{"compound": "Zr3GaCN", "space_group": "P-3m1", "method": "r²SCAN", "L* value": 78, "CIE a*": -4, "b* (CIELAB color)": 4, "C*": 5}
{"compound": "Y6Ag2Zn", "space_group": "Immm", "method": "r²SCAN", "L* value": 80, "CIE a*": -1, "b* (CIELAB color)": 3, "C*": 3}
{"compound": "TiPd2Au3", "space_group": "P21/m", "method": "r²SCAN", "L* value": 83, "CIE a*": -1, "b* (CIELAB color)": 1, "C*": 2}
{"compound": "YNi2B2", "space_group": "C2/c", "method": "r²SCAN", "L* value": 76, "CIE a*": -2, "b* (CIELAB color)": 6, "C*": 6}
{"compound": "Zr2Mn2In", "space_group": "Cmmm", "method": "r²SCAN", "L* value": 79, "CIE a*": 0.00, "b* (CIELAB color)": 2, "C*": 2}
{"compound": "ZrPt2Zn3", "space_group": "P6/mmm", "method": "r²SCAN", "L* value": 76, "CIE a*": 2, "b* (CIELAB color)": 0.00, "C*": 2}
{"compound": "NbMn4P2", "space_group": "P42/mnm", "method": "r²SCAN", "L* value": 78, "CIE a*": 1, "b* (CIELAB color)": 0.00, "C*": 1}
{"compound": "Ti3WMo2B4", "space_group": "Amm2", "method": "r²SCAN", "L* value": 79, "CIE a*": -1, "b* (CIELAB color)": 3, "C*": 3}
{"compound": "Sr2Zn3Si", "space_group": "Fmmm", "method": "r²SCAN", "L* value": 81, "CIE a*": -2, "b* (CIELAB color)": 24, "C*": 24}
{"compound": "PdCu2Au2Zn2", "space_group": "C2/m", "method": "r²SCAN", "L* value": 84, "CIE a*": 3, "b* (CIELAB color)": 12, "C*": 13}
{"compound": "YNiSb", "space_group": "P63/mmc", "method": "r²SCAN", "L* value": 71, "CIE a*": 1, "b* (CIELAB color)": 11, "C*": 11}
{"compound": "Mg3Rh3Si8", "space_group": "F-43m", "method": "r²SCAN", "L* value": 74, "CIE a*": 7, "b* (CIELAB color)": 0.00, "C*": 7}